Calculated properties

crystal  symmetry  case  functional  remark  result  experiment
bare Ru(0001)  -  reaction C3H7ClSi* → C3H7* + ClSi* at a full inhibitor layer of trichloro(propyl)silane (bound by Si(nPr)Cl3 → SiC3H7Cl* + 2 Cl*; 1.3 per nm²), 1.57 nm² cell  r2SCAN+rVV10  an unconfirmed saddle  Si-C distance at the transition state (a bond that the reaction breaks) 2.23 Å; lower bound on the transition state's imaginary frequency 142 cm-1  -
hydroxylated m-HfO₂(-111) surface (OH coverage: 2.3 nm⁻² terminal, 2.3 nm⁻² bridging)  -  band of the Hf-O stretch of OH bonded to Hf (mixed with the torsion of OH bonded to Hf; 2 modes per cell) at the reacting site before the step O-H* + HfI4 → O-HfI3* + HI, 1.3 nm² cell  r2SCAN+rVV10  such values missed their lab check in r2SCAN+rVV10; less sure, as it couples to atoms that were held  harmonic wavenumber (intensity-weighted mean) 538 cm-1; harmonic wavenumber with D in place of H 537 cm-1  -
chlorinated α-Al2O3(0001), with 5.1 terminal Cl and 5.1 bridging OH per nm²  -  band of the O-H stretch of OH bonded to three Al (7 modes per cell), 1.4 nm² cell  rev-vdW-DF2  not checked against measurements  infrared intensity (per cell, field normal to the surface) 150 km/mol  -
Au₂TiAl  Fm-3m, No. 225  r2SCAN structure  r2SCAN with spin–orbit coupling  the lattice has imaginary phonons at 295 K in one or more functionals  product ρλ of resistivity and mean free path (constant mean free path) 13.6 ×10⁻¹⁶ Ω m²  -
HfO2/SiO2 on Si0.75Ge0.25(001) strained to Si  -  added P atom (bonded to 1 O at 1.66 Å, 1 Si at 2.29 Å and 1 Ge at 2.33 Å; 0.5 Å into the Si0.75Ge0.25 from the Si0.75Ge0.25/SiO2 interface at the channel's upper face) at a Si dangling bond (backed by one Ge, one O and one Si) with P in place of the Si (charge 0; 0.5 Å into the Si0.75Ge0.25 from the Si0.75Ge0.25/SiO2 interface at the channel's upper face) in a stack  HSE06  one small model of the interface; the alloy is an ordered stand-in  intrinsic-atomic-orbital (IAO) charge of P (ground state) 0.37 e  -
InGaZnO₄  P2/m, No. 10  native Ga interstitial, Ga and Zn ordered in rows, charge +2, spin 1/2, about Cs symmetry, nucleus: O with 2 Ga at 1.93 to 2.03 Å and 2 In at 2.27 Å, 3.07 Å from the atom with the most spin  HSE06  this charge is never the stable one  net p spin on the atom (in its PAW sphere) 0.050 electrons  -
Ge–N bond cleavage in Ge(OH)₃-NH₂ (a cluster model of an oxidized germanium nitride surface) by HF₂⁻ in aqueous solution  -  3 further explicit waters, etchant at 1 mol/L, associative path  PBE0-D3(BJ)/SMD//B3LYP-D4  this method missed its lab check  Gibbs energy of the reactant complex relative to the separated reactants (25 °C) 7.6 kJ/mol; Gibbs energy of the first transition state relative to the separated reactants (Ge-F forms, 25 °C) 26.0 kJ/mol; Gibbs energy of the first intermediate relative to the separated reactants (adduct, 25 °C) -20.0 kJ/mol; Gibbs energy of the second transition state relative to the separated reactants (Ge-F forms, 25 °C) 11.3 kJ/mol; Gibbs energy of the second intermediate relative to the separated reactants (adduct, 25 °C) -20.5 kJ/mol; Gibbs energy of the third transition state relative to the separated reactants (Ge-N breaks, 25 °C) 11.5 kJ/mol  -
CoSi  P2₁3, No. 198  freestanding [111]-oriented nanowire, 0.75 nm in diameter,, 32 atoms per repeat, as Co16Si16  r²SCAN  partly reconstructed from the ideal cut; a lower magnetic state may have been missed; magnetic here, unlike the bulk, perhaps spuriously  largest atomic magnetic moment 1.84 μB; lowest atomic magnetic moment (negative if opposed to the largest) -0.06 μB; net sum of the atomic magnetic moments (per 32-atom cell) 14.38 μB  -
w-GaN:Y with Y at 16.7% of cation sites  -  (0001) film at -3% biaxial strain, one quasi-random Ga40Y8N48 cell, lowest unconstrained path found for polarization reversal in 48 formula units  r2SCAN+rVV10  not checked against measurements  switching barrier 99.0 meV per formula unit  -
gaseous AuMe(CNMe)⁺  -  doublet, cation of: methyl(methyl isocyanide)gold  ωB97X-D3(BJ)  -  Hirshfeld charge on the Au atom 0.51 e; Hirshfeld charge on the methyl ligand 0.16 e; Hirshfeld charge on the methyl isocyanide ligand 0.34 e; Hirshfeld spin population on the Au atom 0.43; Hirshfeld spin population on the methyl ligand 0.56; Hirshfeld spin population on the methyl isocyanide ligand 0.02  -
bare Ir(111) surface  -  C atom (in CH3; bonded to 3 H, and to Ir of the surface; one of 2 alike) of reacted InMe3 (split into CH3In (on Ir) and 2 × CH3 (on Ir)), coverage 0.98 per nm²  PBEsol ΔSCF on r2SCAN+rVV10 geometries  not checked against measurements; other products may be lower  core-level C 1s binding-energy shift (relative to C bonded to 3 H and In in gaseous InMe3, after adding the adsorbate-free surface's work function) -0.98 eV  -
adsorbed TMA on the clean TiC (100) facet  -  coverage 0.82 per nm², intact  vdW-DF2  the same calculation in r2SCAN+rVV10 missed its lab check; counts from the monomer, though the vapour can be largely dimers  adsorption energy (negative if bound) -1.08 eV  -
an extra Ru atom in amorphous Zr2Al2O7  -  charge 0, mean over cells' lowest sites  PBEsol on r2SCAN geometries  not checked against measurements; a learned potential made the glass  solution energy (against bulk Ru) 3.10 eV; solution energy (against a free Ru atom) -4.67 eV  -
Mg₂Cu  Fddd, No. 70  with a the shortest axis and c the longest  RPBE  -  lattice constant a 5.341 Å; lattice constant b 9.1484 Å; lattice constant c 18.5497 Å  a = 5.29, c = 18.33 Å (on the paper's own axes)
low quartz (SiO₂)  -  Os-on-Si substitution, net spin 1 μB at charge +1 and 0 μB at charge 0  DD-r2SCAN  the spin is unsure  transition level above valence band (+1/0) 4.59 eV; transition level below conduction band (+1/0) 5.99 eV  -
fluorine substituting for oxygen in amorphous indium gallium zinc oxide (In:Ga:Zn = 3:1:2)  -  at an O site originally bonded to Ga at 1.95 Å, In at 2.08 Å, In at 2.19 Å, In at 2.27 Å  HSE06 (relaxed in HSE06)  a learned potential made the glass; not checked against measurements; one site in one model  transition level below conduction band (+1/-1) -0.18 eV  -